DFT results

MgHgZn2Se3S (Cm) / PBEsol+D3(BJ) (remark: doubtful: it includes the strain energy of another functional's geometry) / energy of mixing from MgHgZn2Se4 and MgHgZn2S4 in the Cm structure: -10.09 meV/atom